Simulation summary

Compound & Space group & System & Method & Result \\
\hline
orthorhombic Nb$_2$VAu & No. 40 & - & DFT-PBEsol & volume 16.3 Å³ per atom \\
B2 NiAl & - & -1% axial strain in the [110] direction & WC & density of states within about 0.2 eV of the Fermi level 0.413 states/eV per atom; mean Fermi velocity 7.005 10⁵ m/s \\